Calculated properties

| Compound | Space group | Case | Method | Computed bandgap [eV] |
|---|---|---|---|---|
| Mg3Au2Ag2 | R-3m | - | HISS | 0.0 |
| Ga2Al2NP3 | Cm | (010) surface, 3.7 Å film | hybrid DFT (HSE06) | 3.2 |
| NaFeO6I | P312 | - | PBEsol+U | 0.0 |
| LaY2ScIn4 | R-3m | (10-10) facet, 7.6 Å film | r2SCAN+SOC | 0.0 |